Simulation summary

| Formula | Space group | Functional | Remark | Cu2ZrS3–Cu2ZrSe3 mixing energy (C2/m endmembers as reference) [meV atom⁻¹] |
|---|---|---|---|---|
| Cu4Zr2Se3S3 | Cm, no. 8 | AM05 | doubtful: it includes the strain energy of another functional's geometry | 8.649 |